Formula	Symmetry	Case	Functional	Remark	Theoretical VBM–CBM gap [eV]
SnZnSSe	P6₃mc, #186	biaxially strained by -0.5% in the (0001) plane	r2SCAN+rVV10	-	0.88
Ti₂FeSi₂	Immm, #71	-	LDA	-	0.00
Ca5Ir3S12	P-62m	+1.6% uniaxial strain along [1-100], other dimensions held	PBEsol	-	0.00
SnGa₅Ba₅	P6̄m2, #187	biaxially strained by -2.4% in the (0001) plane	PBEsol	-	0.00
FeBe₄Ge	F4̄3m, #216	in the Be₄FeSi lattice	PBEsol	-	0.00
AuW₂Se₄	Fd3̄m, #227	-	HSE06	-	0.00
NiTi₄InSe₈	F4̄3m, #216	-	HSE06	-	0.00
LiHSe	Pmc21	on the lattice of LiHS	HSE06@PBE	-	3.37
Ga2InPAs2	P3m1	-1.5% biaxial strain in the (0001) plane	HSE06	-	1.06
Ba6Ni5O15	R32	-	PBEsol	doubtful: the gap is so narrow that the bands may be crossed or inverted	0.03
LaCoZn3	Pm-3m	at 5 GPa	mTASK	-	0.00
HfW₂S₂Se₂Te₂	P3m1, #156	-	LDA	-	0.00